First-principles data

Within DFT (LDA), the (11-20) facet of InAlO3 (space group R3m) (thickness t = 11.4 Å) (remark: doubtful: it includes the strain energy of another functional's geometry) is found to have a surface energy γ of 1.59 J m-2.
The (100) facet of NaZnP (space group P4/nmm) (thickness t = 6.0 Å) was studied in SevenNet-l3i5+D3(BJ) (machine-learned potential), where its surface energy γ equals 0.73 J m-2.
The (010) facet of Cu2NiSn (space group P21/m) (thickness t = 8.6 Å) was studied in AM05, where its surface energy γ equals 1.45 J m-2.
The (001) surface of SrSi2 (space group P4332) (8.2 Å film) was studied in DFT-PBE, where its surface energy γ equals 0.83 J m-2.
The (11-20) facet of Li4AuCuSb2 (space group R3m) (thickness t = 6.8 Å) was studied in DFT-PBEsol, where its surface energy γ equals 0.58 J m-2.
Within MACE-MPA-0 (machine-learned potential), the (11-20) facet of Nb2WCN2 (space group P3m1) (thickness t = 4.4 Å) is found to have a surface energy γ of 2.30 J m-2.
The (010) facet of Fe3CoPtNi (space group Amm2) (thickness t = 3.7 Å) was studied in DFT-PBE, where its surface energy γ equals 2.23 J m-2.
Within DFT-PBE, the (11-20) facet of In2GaAl2P5 (space group R3m) (thickness t = 8.0 Å) is found to have a surface energy γ of 0.66 J m-2.
Within DFT-PBEsol, the (100) facet of PdPtSn8 (space group C222) (thickness t = 9.6 Å) is found to have a surface energy γ of 0.89 J m-2.
Within DFT-PBEsol, the (001) facet of orthorhombic zinc monoantimonide (thickness t = 8.1 Å) is found to have a surface energy γ of 0.35 J m-2.
Within PET-MAD-S 1.6 (machine-learned potential), the (11-20) facet of ordered HgSe0.4Te0.6 (space group R3m) (thickness t = 6.9 Å) is found to have a surface energy γ of 0.20 J m-2.
Within DFT (LDA), the (11-20) facet of Cd3S2Se (space group P3m1) (thickness t = 4.3 Å) (remark: doubtful: it includes the strain energy of another functional's geometry) is found to have a surface energy γ of 0.40 J m-2.